Calculated properties

At the DFT-r2SCAN level, Ti5N2 (space group C2/c) shows a formation energy of -1.2 eV atom⁻¹.
According to DFT-PBEsol, stannite-type Cu2ZnGeTe4 has a formation energy of -0.1 eV atom⁻¹.
According to DFT-r2SCAN, Sc3Mg2Pd3 (space group P4mm) has a formation energy of -0.7 eV atom⁻¹.
At the DFT-r2SCAN level, NdScGe (space group I4/mmm) shows a formation energy of -0.8 eV atom⁻¹.
According to DFT-r2SCAN, V2Mn3Ga (space group Cmmm) has a formation energy of -0.3 eV atom⁻¹.
According to r2SCAN+rVV10, MgCdZn2Se4 (space group I-42m) has a formation energy of -0.9 eV atom⁻¹.
According to DFT-r2SCAN, Ca3Nb4O12F2 (space group R-3m) has a formation energy of -3.2 eV atom⁻¹.
According to DFT-r2SCAN, rock-salt BaO (space group Fm-3m) has a formation energy of -2.7 eV atom⁻¹. Experiment gives it a formation enthalpy of -553.5 kJ/mol.
At the DFT-r2SCAN level, YWC2 (space group Pnma) shows a formation energy of -0.4 eV atom⁻¹.
According to r2SCAN+rVV10, Sc4GaTe3 (space group P2/c) has a formation energy of -1.2 eV atom⁻¹.
At the HSE06+D3 level, Dy3AlS6 (space group Cmc21) shows a formation energy of -2.1 eV atom⁻¹.
At the HSEsol level, Ag2HgSnTe4 (space group I-4) shows a formation energy of -0.2 eV atom⁻¹.
According to r2SCAN+rVV10, Cd2SbTe (space group P-6m2) has a formation energy of -0.1 eV atom⁻¹.
According to DFT-HSE06, Ti3GeO8 (space group C222) has a formation energy of -2.8 eV atom⁻¹.
At the r2SCAN+rVV10 level, Rb2Te3 (space group Pnma) shows a formation energy of -0.9 eV atom⁻¹.
According to DFT-r2SCAN, Ca3Ga2Ge4O14 (space group C2) has a formation energy of -2.4 eV atom⁻¹.